Calculated properties

CaB₂C₆ in #42, at a temperature of 600 K / DFT-r2SCAN / lattice thermal conductivity along the a axis: 63 W/m·K / κ_lat (b axis): 4.5 W/m·K / c-axis phonon thermal conductivity kph: 55 W/m·K
Bi₂Sr₃Ba₃N₂ in #194, at a temperature of 300 K / r2SCAN+rVV10 / lattice component of thermal conductivity (κl): 0.91 W/m·K / lattice thermal conductivity κ_pure of isotopically pure material: 0.91 W/m·K / phonon thermal conductivity for a grain size of 100 nm: 0.80 W/m·K / thermal diffusivity α (lattice only): 0.71 mm²/s / heat capacity at constant volume (Cv): 1.28 MJ/(m³ K) / heat-capacity-weighted anharmonic linewidth (% of frequency): 4.6